Computed values

CCSD(T)//PBE0-D3(BJ) predicts that the gas-phase reaction Ir(EtCp)(CO)2 → Ir(CO)2 + EtCp (remark: not checked against measurements; spin-orbit coupling is treated only roughly) has a bond dissociation enthalpy at 298 K of 400.1 kJ/mol. ωB97M-V//PBE0-D3(BJ) gives the gas-phase reaction SnMe3I → SnMe2I + Me a bond dissociation enthalpy at 298 K of 286.0 kJ/mol, a Gibbs energy of reaction at 298 K and 1 bar of 237 kJ/mol, a Gibbs energy of reaction at 500 K and 1 bar of 202 kJ/mol and a Gibbs energy of reaction at 700 K and 1 bar of 168 kJ/mol. r2SCAN-D4//PBE0-D3(BJ) gives the gas-phase reaction B(CH2Ph)Cl2 → BCl2 + CH2Ph (remark: not checked against measurements) a bond dissociation enthalpy at 298 K of 345.2 kJ/mol. CCSD(T)//PBE0-D3(BJ) gives the gas-phase reaction AlH3(AsH3) → AlH3 + AsH3 a bond dissociation enthalpy at 298 K of 42.9 kJ/mol.